the oxygen vacancy with added NH near the interface of amorphous HfO2 on monolayer WSe2 (2.0 Å from interface 1 on the amorphous HfO2 side) was studied in HISS (remark: one site in one model; shallow levels aren't counted), where its q (stable for all EF in the 1L-WSe2 gap) equals 0.00 e.